DFT results

PBEsol run on Tl primary knock-on atom in GaAs strained by −0.95% finished: FP formation energy = 4.82 eV, Ω_rel (pair) = -5.28 Å3
PBEsol run on Hg primary knock-on atom in GaP strained by −1.72% finished: FP formation energy = 4.86 eV, Ω_rel (pair) = -6.48 Å3